PET-MAD-S 1.6 (machine-learned potential) run on ordered In₀.₂₅Ga₀.₇₅Sb (P3m1) (remark: without LO-TO splitting) finished: highest zone-center phonon frequency = 217 cm-1
LDA run on PbLiNa₂ (F4̄3m) finished: volume = 23.3 Å³/atom
HSE06 run on YRu2GeSi (I4mm), +3% biaxial strain in the (001) plane finished: theoretical band gap = 0.00 eV
LDA run on B₄N₃P (Pm) finished: hole mass (harmonic mean over directions) = 0.312 m_e